Simulation summary

At the B3PW91 level, rock-salt BaTe (Fm-3m) shows a theoretical smallest direct gap of 3.014 eV.
According to rigid-ion Morse (force field), MnZnO2 (P-4m2, No. 115) has a frequency of the highest optical mode at Γ in the computed cell of 586.8 1/cm and a formation energy referenced to the F-43m phases of ZnO and MnO of 6.509 meV per atom.